Calculated properties

DD-RSH-CAM run on rhombohedral barium metatitanate, Si_Ti (remark: this charge state isn't settled) finished: distance between Si and its nearest neighbor O in the +2 charge state = 1.65 Å, displacement of Si from the lattice site in charge state +2 = 0.41 Å, distance between Si and its nearest neighbor O in the 0 charge state = 1.62 Å, displacement of Si from the lattice site in charge state 0 = 0.76 Å